NaCdAlF6 (Pnma) by DFT-r2SCAN → hole mass (along a) 16 m_e, hole mass (along b) 21 m_e, hole mass (along c) 49 m_e